Calculated properties

DFT-r2SCAN predicts that BeGa2GeN4 (Pc) has a lattice contribution to the thermal conductivity at 300 K, maximized over direction (Boltzmann equation, r2SCAN functional) of 70.24 W/m·K and a r2SCAN isotope effect P = (κ_pure − κ_nat)/κ_nat on the lattice thermal conductivity at 300 K of 11.5 %. DFT-r2SCAN predicts that pyrite-type MgO2 (temperature: 300) has a lattice contribution to the thermal conductivity at 300 K, maximized over direction (Boltzmann equation, r2SCAN functional) of 39.49 W/m·K, a r2SCAN-BTE orientationally averaged lattice thermal conductivity at 300 K in the isotopically pure limit of 42.05 W/m·K, a Γ_4ph/Γ_total of heat-carrying phonons at 300 K (r2SCAN, BTE) of 7.0 %, a phonon MFP at 50% of cumulative κ_L at 300 K from the Boltzmann transport equation with r2SCAN of 34.7 nm, a κ_L along a at 300 K (BTE, r2SCAN) of 39.49 W/m·K and a phonon thermal conductivity along b at 300 K from r²SCAN Boltzmann transport calculations of 39.49 W/m·K. r²SCAN+rVV10 predicts that In4Se2S (Pnnm) (temperature: 300) has a lattice contribution to the thermal conductivity at 300 K, maximized over direction (Boltzmann equation, r2SCAN functional) of 1.44 W/m·K, a r2SCAN-BTE orientationally averaged lattice thermal conductivity at 300 K in the isotopically pure limit of 0.96 W/m·K, a Γ_4ph/Γ_total of heat-carrying phonons at 300 K (r2SCAN, BTE) of 15.0 %, a phonon MFP at 50% of cumulative κ_L at 300 K from the Boltzmann transport equation with r2SCAN of 21.2 nm, a κ_L along a at 300 K (BTE, r2SCAN) of 0.61 W/m·K and a phonon thermal conductivity along b at 300 K from r²SCAN Boltzmann transport calculations of 0.82 W/m·K. DFT-r2SCAN gives CuNb3O8 (Ibam) (temperature: 300) a lattice contribution to the thermal conductivity at 300 K, maximized over direction (Boltzmann equation, r2SCAN functional) of 3.66 W/m·K, a r2SCAN-BTE orientationally averaged lattice thermal conductivity at 300 K in the isotopically pure limit of 3.13 W/m·K, a Γ_4ph/Γ_total of heat-carrying phonons at 300 K (r2SCAN, BTE) of 10.5 %, a phonon MFP at 50% of cumulative κ_L at 300 K from the Boltzmann transport equation with r2SCAN of 3.2 nm, a κ_L along a at 300 K (BTE, r2SCAN) of 3.66 W/m·K and a phonon thermal conductivity along b at 300 K from r²SCAN Boltzmann transport calculations of 3.20 W/m·K. DFT-r2SCAN predicts that ZnBe4Te4S (R3m) (temperature: 300) has a lattice contribution to the thermal conductivity at 300 K, maximized over direction (Boltzmann equation, r2SCAN functional) of 33.16 W/m·K, a r2SCAN-BTE orientationally averaged lattice thermal conductivity at 300 K in the isotopically pure limit of 33.38 W/m·K, a Γ_4ph/Γ_total of heat-carrying phonons at 300 K (r2SCAN, BTE) of 8.0 %, a phonon MFP at 50% of cumulative κ_L at 300 K from the Boltzmann transport equation with r2SCAN of 148.5 nm, a κ_L along a at 300 K (BTE, r2SCAN) of 33.16 W/m·K and a phonon thermal conductivity along b at 300 K from r²SCAN Boltzmann transport calculations of 33.16 W/m·K. r²SCAN+rVV10 predicts that ZnGa2GeAs4 (I-4) (temperature: 300) has a lattice contribution to the thermal conductivity at 300 K, maximized over direction (Boltzmann equation, r2SCAN functional) of 28.44 W/m·K, a r2SCAN-BTE orientationally averaged lattice thermal conductivity at 300 K in the isotopically pure limit of 28.45 W/m·K, a Γ_4ph/Γ_total of heat-carrying phonons at 300 K (r2SCAN, BTE) of 10.0 %, a phonon MFP at 50% of cumulative κ_L at 300 K from the Boltzmann transport equation with r2SCAN of 247.1 nm, a κ_L along a at 300 K (BTE, r2SCAN) of 28.44 W/m·K and a phonon thermal conductivity along b at 300 K from r²SCAN Boltzmann transport calculations of 28.44 W/m·K. r²SCAN+rVV10 predicts that Tl4In8SnSi2Te19 (C2) (temperature: 300) has a lattice contribution to the thermal conductivity at 300 K, maximized over direction (Boltzmann equation, r2SCAN functional) of 0.32 W/m·K, a r2SCAN-BTE orientationally averaged lattice thermal conductivity at 300 K in the isotopically pure limit of 0.26 W/m·K, a Γ_4ph/Γ_total of heat-carrying phonons at 300 K (r2SCAN, BTE) of 14.6 %, a phonon MFP at 50% of cumulative κ_L at 300 K from the Boltzmann transport equation with r2SCAN of 28.2 nm, a κ_L along a at 300 K (BTE, r2SCAN) of 0.31 W/m·K and a phonon thermal conductivity along b at 300 K from r²SCAN Boltzmann transport calculations of 0.23 W/m·K. r²SCAN+rVV10 predicts that ScGeSbTe4 (Pnma) has a lattice contribution to the thermal conductivity at 300 K, maximized over direction (Boltzmann equation, r2SCAN functional) of 2.23 W/m·K. r²SCAN+rVV10 gives MgCdSb4 (C2) a lattice contribution to the thermal conductivity at 300 K, maximized over direction (Boltzmann equation, r2SCAN functional) of 1.97 W/m·K. r²SCAN+rVV10 gives CsSbTe4 (P2_1/c) a lattice contribution to the thermal conductivity at 300 K, maximized over direction (Boltzmann equation, r2SCAN functional) of 0.29 W/m·K. r²SCAN+rVV10 predicts that V2O5 (Pnma) has a lattice contribution to the thermal conductivity at 300 K, maximized over direction (Boltzmann equation, r2SCAN functional) of 7.43 W/m·K. r²SCAN+rVV10 gives WMoS4 (Pmma) (temperature: 300) a lattice contribution to the thermal conductivity at 300 K, maximized over direction (Boltzmann equation, r2SCAN functional) of 101.74 W/m·K, a r2SCAN-BTE orientationally averaged lattice thermal conductivity at 300 K in the isotopically pure limit of 67.35 W/m·K, a Γ_4ph/Γ_total of heat-carrying phonons at 300 K (r2SCAN, BTE) of 3.0 %, a phonon MFP at 50% of cumulative κ_L at 300 K from the Boltzmann transport equation with r2SCAN of 190.3 nm, a κ_L along a at 300 K (BTE, r2SCAN) of 3.09 W/m·K and a phonon thermal conductivity along b at 300 K from r²SCAN Boltzmann transport calculations of 101.74 W/m·K.